Calculated properties

* Lu2GeO5 in C2/c, (10-1) surface: DFT (r2SCAN) valence band maximum below the vacuum level 7.28 eV
* LiSbTe<sub>2</sub> in R-3m, #166, (10-14)-oriented surface: r2SCAN+rVV10 valence band maximum below the vacuum level 4.62 eV
* SbO<sub>5</sub>P in C2/c, #15, (110)-oriented surface: DFT (r2SCAN) valence band maximum below the vacuum level 9.34 eV
* Hg<sub>2</sub>SiO<sub>4</sub> in Fddd, #70, (001)-oriented surface: DFT (r2SCAN) valence band maximum below the vacuum level 7.03 eV
* InLa<sub>3</sub>O<sub>6</sub> in R-3, #148, (21-34)-oriented surface: DFT (r2SCAN) valence band maximum below the vacuum level 4.32 eV
* Tl<sub>3</sub>RbCl<sub>2</sub>F<sub>2</sub> in R-3m, #166, (01-18)-oriented surface: r2SCAN+rVV10 valence band maximum below the vacuum level 5.33 eV
* PtGeSe in P2<sub>1</sub>3, #198, (100)-oriented surface: DFT (r2SCAN) valence band maximum below the vacuum level 5.42 eV
* InSeS in P2<sub>1</sub>/c, #14, (010)-oriented surface: r2SCAN+rVV10 valence band maximum below the vacuum level 6.03 eV
* BaSb<sub>2</sub>Te<sub>4</sub> in Pnma, #62, (100)-oriented surface: r2SCAN+rVV10 valence band maximum below the vacuum level 4.39 eV
* Ca2TaO4 in Pbca, (010) surface: DFT (r2SCAN) valence band maximum below the vacuum level 3.51 eV
* Mg<sub>2</sub>Y<sub>2</sub>Si<sub>2</sub>Te in P6<sub>3</sub>/mmc, #194, (0001)-oriented surface: r2SCAN+rVV10 valence band maximum below the vacuum level 3.18 eV
* MoB<sub>2</sub>O<sub>6</sub> in P2<sub>1</sub>, #4, (001)-oriented surface: r2SCAN+U+rVV10 valence band maximum below the vacuum level 7.96 eV
* CaCu5V2O12 in P21/m, (100) surface: DFT (r2SCAN) valence band maximum below the vacuum level 6.29 eV
* ZrMg<sub>3</sub>Ca<sub>6</sub>Li<sub>2</sub>S<sub>12</sub> in C2/m, #12, (132)-oriented surface: r2SCAN+rVV10 valence band maximum below the vacuum level 5.37 eV
* ScZnCuO<sub>3</sub> in R3m, #160, (11-20)-oriented surface: DFT (r2SCAN) valence band maximum below the vacuum level 4.53 eV
* wurtzite-derived WZn<sub>3</sub>N<sub>4</sub>, (010)-oriented surface: DFT (r2SCAN) valence band maximum below the vacuum level 5.57 eV
* Ac2FeAlO6 in R-3, (10-14) surface: r2SCAN+U valence band maximum below the vacuum level 5.86 eV
* VKO<sub>3</sub> in P4mm, #99, (100)-oriented surface: r2SCAN+rVV10 valence band maximum below the vacuum level 4.95 eV
* CuBiCl<sub>4</sub> in P4<sub>1</sub>22, #91, (102)-oriented surface: DFT (r2SCAN) valence band maximum below the vacuum level 5.71 eV
* NiCuO<sub>2</sub> in I4<sub>1</sub>/amd, #141, (001)-oriented surface: DFT (r2SCAN) valence band maximum below the vacuum level 4.94 eV
* GdO in R-3m, #166, (01-12)-oriented surface: r2SCAN+rVV10 valence band maximum below the vacuum level 2.87 eV
* ZnCdSeS in R3m, #160, (11-20)-oriented surface: DFT (r2SCAN) valence band maximum below the vacuum level 5.83 eV
* (CO2)(TeF6) in P2/m, (110) surface: r2SCAN+rVV10 valence band maximum below the vacuum level 9.35 eV
* Sb2SiO5 in P21, (001) surface: DFT (r2SCAN) valence band maximum below the vacuum level 5.78 eV